Calculated properties

According to DFT-PBE, monoclinic CdSe2O5 (space group No. 15) has a volumetric mass density of 4.41 g/cm3, an energy relative to competing phases of -11 meV atom⁻¹ and a cohesive energy (E_coh) of 3.59 eV/atom. According to DFT-PBE, CeNb4Ru5 (space group P4/m) has a volumetric mass density of 10.02 g/cm3, an energy relative to competing phases of 42 meV atom⁻¹, a cohesive energy (E_coh) of 6.80 eV/atom and a total DOS at the Fermi energy of 1.32 per eV per atom. According to DFT-r2SCAN, Ti2HgN (space group P63/mmc) has a volumetric mass density of 9.10 g/cm3, an energy relative to competing phases of -47 meV atom⁻¹, a cohesive energy (E_coh) of 4.80 eV/atom and a total DOS at the Fermi energy of 0.46 per eV per atom. According to DFT-r2SCAN, Ta3O4 (space group P-1) has a volumetric mass density of 11.13 g/cm3, an energy relative to competing phases of 70 meV atom⁻¹ and a cohesive energy (E_coh) of 7.42 eV/atom. At the r2SCAN+rVV10 level, monoclinic CuCl2 (space group No. 15) shows a volumetric mass density of 3.67 g/cm3. As measured, CuCl2 (C2/m) has a density of 3.39 g/cm³ (293 to 298 K). At the DFT-r2SCAN level, ScRh2Al (space group Fm-3m) shows a volumetric mass density of 7.80 g/cm3, an energy relative to competing phases of -40 meV atom⁻¹, a cohesive energy (E_coh) of 5.79 eV/atom and a total DOS at the Fermi energy of 0.12 per eV per atom. According to DFT-r2SCAN, orthorhombic K2Hg3S4 (space group No. 72) has a volumetric mass density of 5.55 g/cm3, an energy relative to competing phases of 10 meV atom⁻¹ and a cohesive energy (E_coh) of 2.34 eV/atom. Experiment gives K2Hg3S4 (phase not stated) a density of 5.68 g/cm³ (orthorhombic, X-ray density). According to DFT-r2SCAN, cubic ZrTc2Sn (space group No. 225) has a volumetric mass density of 9.74 g/cm3, an energy relative to competing phases of 98 meV atom⁻¹, a cohesive energy (E_coh) of 5.59 eV/atom and a total DOS at the Fermi energy of 0.68 per eV per atom. At the DFT-r2SCAN level, ζ-V4C3 shows a volumetric mass density of 5.85 g/cm3, an energy relative to competing phases of 58 meV atom⁻¹, a cohesive energy (E_coh) of 6.51 eV/atom and a total DOS at the Fermi energy of 0.42 per eV per atom. According to DFT-r2SCAN, hexagonal RaBaHf2O6 (space group No. 194) has a volumetric mass density of 8.54 g/cm3, an energy relative to competing phases of 127 meV atom⁻¹ and a cohesive energy (E_coh) of 6.81 eV/atom. At the DFT-r2SCAN level, Na2Mg3Pb2 (space group Ibam) shows a volumetric mass density of 4.90 g/cm3, a cohesive energy (E_coh) of 2.07 eV/atom and a total DOS at the Fermi energy of 0.01 per eV per atom. According to r2SCAN+rVV10, rhombohedral CsRuCl6 (space group No. 148) has a volumetric mass density of 3.44 g/cm3, an energy relative to competing phases of -8 meV atom⁻¹ and a cohesive energy (E_coh) of 3.11 eV/atom. At the DFT-PBE level, rhombohedral Li7Sn (space group No. 166) shows a volumetric mass density of 1.86 g/cm3, a cohesive energy (E_coh) of 2.02 eV/atom and a total DOS at the Fermi energy of 0.27 per eV per atom. At the DFT-r2SCAN level, Ba4Nb2WMoO12 (space group I41/amd) shows a volumetric mass density of 7.35 g/cm3, an energy relative to competing phases of 53 meV atom⁻¹, a cohesive energy (E_coh) of 6.33 eV/atom and a total DOS at the Fermi energy of 0.07 per eV per atom. At the DFT-r2SCAN level, hexagonal ThPt2Cu (space group No. 194) shows a volumetric mass density of 14.66 g/cm3, an energy relative to competing phases of 65 meV atom⁻¹, a cohesive energy (E_coh) of 6.23 eV/atom and a total DOS at the Fermi energy of 0.34 per eV per atom. At the r2SCAN+rVV10 level, tetragonal Cu2AlS2Cl (space group No. 119) shows a volumetric mass density of 3.81 g/cm3, an energy relative to competing phases of 73 meV atom⁻¹ and a cohesive energy (E_coh) of 4.09 eV/atom. According to DFT-r2SCAN, rhombohedral CdCN2 (space group No. 166) has a volumetric mass density of 4.79 g/cm3, an energy relative to competing phases of -13 meV atom⁻¹ and a cohesive energy (E_coh) of 4.59 eV/atom. According to DFT-r2SCAN, HfTiO4 (space group I41/a) has a volumetric mass density of 7.57 g/cm3, an energy relative to competing phases of 19 meV atom⁻¹ and a cohesive energy (E_coh) of 7.28 eV/atom. In experiments on HfTiO4 (Pbcn), the density is 7.21 g/cm³. At the DFT-r2SCAN level, rhombohedral PdF3 (space group No. 167) shows a volumetric mass density of 5.27 g/cm3, an energy relative to competing phases of 19 meV atom⁻¹, a cohesive energy (E_coh) of 3.15 eV/atom and a total DOS at the Fermi energy of 0.07 per eV per atom. According to DFT-r2SCAN, RbZr2N3 (space group P-3m1) has a volumetric mass density of 5.78 g/cm3. According to DFT-PBE, trigonal LiBF4 (space group No. 152) has a volumetric mass density of 1.88 g/cm3, an energy relative to competing phases of -85 meV atom⁻¹ and a cohesive energy (E_coh) of 5.06 eV/atom. Experimentally, LiBF4 (P3121) has a density of 1.967 g/cm³. According to r2SCAN+rVV10, orthorhombic ordered RaI0.5Br1.5 (space group No. 31) has a volumetric mass density of 6.01 g/cm3, an energy relative to competing phases of 8 meV atom⁻¹ and a cohesive energy (E_coh) of 3.95 eV/atom. According to DFT-r2SCAN, monoclinic MnInO3 (space group No. 9) has a volumetric mass density of 6.41 g/cm3, a cohesive energy (E_coh) of 4.74 eV/atom and a total DOS at the Fermi energy of 0.05 per eV per atom. According to r2SCAN+D4, monoclinic (CO2)(Cl2) (space group No. 12) has a volumetric mass density of 1.87 g/cm3 and an energy relative to competing phases of 22 meV atom⁻¹.